First-principles data

Calculations on cubic BiPdLa (F-43m, #216) with HSE06 with spin-orbit coupling yield an excess of the least direct gap over the band gap by HSE06 with spin-orbit coupling of 0.47 eV and a narrowing of HSE06's band gap by spin-orbit coupling of 0.24 eV.
Calculations on triclinic WScMn2O6 (P1, #1) with r²SCAN+U yield a density of 6.18 g/cm³ and an energy above competing phases of 35 meV/atom.
With r²SCAN linear response, we obtain for SrFe2S4 (I422) a magnon bandwidth by linear response of 223 meV, a Curie-Weiss temperature by linear response of -2008 K, a magnon speed by linear response of 102.3 km/s and a mean-field Néel temperature by linear response of 1851 K.
With vdW-DF3-opt2, we obtain for rhombohedral ErBr3 (R-3, #148) a density of 5.15 g/cm³. Experiment gives ErBr3 (R-3) a density of 4.93 g/cm³ (FeCl3 type).